Simulation summary

| crystal | case | functional | remark | result |
|---|---|---|---|---|
| alpha-quartz silica | magnesium at the silicon position paired with gallium at the silicon position | HSE06 | the host may rearrange around Mg_Si(0) | Eb (energy cost of separating the pair) for (Ga_Si-Mg_Si)⁰ formed from Ga_Si⁰ + Mg_Si⁰ 2.37 eV; Eb (energy cost of separating the pair) for (Ga_Si-Mg_Si)¹⁻ formed from Ga_Si¹⁻ + Mg_Si⁰ 1.13 eV |
| silicon-I | silicon interstitial paired with substitutional gallium | r²SCAN | Ga_Si–Si_i(+1) has rearranged away from the named sites | Eb (energy cost of separating the pair) for (Ga_Si-Si_i)¹⁺ formed from Ga_Si¹⁻ + Si_i²⁺ 1.68 eV |